DFT results

## V15WFe4 (space group P4/mmm, tetragonal)
r²SCAN results
site moments (W): 0.09 μB

## NiCoPuO6 (space group P-31c, trigonal)
r2SCAN+U results
site moments (Ni): 1.68 μB
site moments (Co): 0.05 μB
site moments (Pu): 1.27 μB
site moments (O): -0.05 μB

## Y2NiAlO6 (space group P21/c, monoclinic)
r2SCAN+U results
site moments (Ni): 1.02 μB

## KBaCrS4 (space group P21/m, monoclinic)
r2SCAN+rVV10 results
site moments (Cr): 1.06 μB

## Na2CrU2Se6 (space group C2/m, monoclinic)
r2SCAN+rVV10 results
site moments (Cr): 3.38 μB
site moments (U): 2.16 μB

## Y6IrCl10 (space group P-1, triclinic)
r2SCAN+rVV10 results
site moments (Ir): -0.04 μB

## CsPbFe2Cl8 (space group P-1, triclinic)
r2SCAN+U+rVV10 results
site moments (Fe): 3.71 μB

## InMoO4 (space group P21/c, monoclinic)
r2SCAN+U results
site moments (Mo): 0.53 μB